First-principles data

## 4H-SiC [P63mc], Zn on Si's site, 4H polytype, hexagonal (h) Si site, charge -1, 1 unpaired electron
hybrid DFT (HSE06) results
remark: its small supercell probably lowers the symmetry; rough, as its electronic state depends on the k-points
on-site force constant of Zn along the softest direction: 8.1 eV/Å²
middle eigenvalue of the on-site force-constant matrix of Zn: 13.7 eV/Å²
largest eigenvalue of the on-site force-constant matrix of Zn: 14.4 eV/Å²